DFT results

SiF₂ on mono-Cl-terminated Si(100)-(2×1), both dimer atoms carrying one Cl each, molecular adsorption, coverage 0.85 nm⁻² | r2SCAN+rVV10 (remark: at best metastable, as a reacted form is lower in r2SCAN+rVV10) | closest nonbonded contact between adsorbate Si and surface Cl 3.30 Å | maximum change in Si–F bond length upon adsorption 0.005 Å
layer-ordered aluminum-substituted HfO₂ in the polar oIII phase (Pca2_1, 12.5 cat.% dopant filling consecutive cation planes in turn normal to a, compensated by V_O on 3.12% of the O sublattice), unstrained Hf₂₈Al₄O₆₂ supercell | HSE06 on r2SCAN+rVV10 geometries (remark: not checked against measurements) | theoretical VBM–CBM gap (counting any defect levels) 5.84 eV
initially bare Si0.5Ge0.5(100), with buckled dimers (p(2×2)), after adsorbing 4.9 HCl per nm², 1.23 nm² slab cell | r2SCAN+rVV10 (remark: a rebuilt layer, which a real surface needn't reach; one random arrangement of the alloy) | average Bader atomic charge before the modification, for lifted surface Si bonded to 3 of the added Cl 0.21 e | mean Bader charge after the modification, lifted surface Si bonded to 3 Cl of the added atoms 2.26 e
clean c-TaN(100) with a distorted structure, surface N atom (bonded to 5 Ta, and to Mo of the adsorbate; 0.5 Å below the adsorbate-free surface's top heavy atom) beside reacted MoF6 (split into F5Mo (on N and Ta) and F (on Ta)), adsorbate coverage of 0.65 per nm² | RPBE ΔSCF on r2SCAN+rVV10 geometries (remark: its lab check passed, but had no case like this; the thin slab distorts; the surface is metastable, as it has a lower form; the slab is probably too thin, so it may be 0.4 eV off; other products may be lower) | EB(N 1s) (EF = 0, calibrated to one experimental line) 398.01 eV | N 1s CLS relative to the substrate component -0.44 eV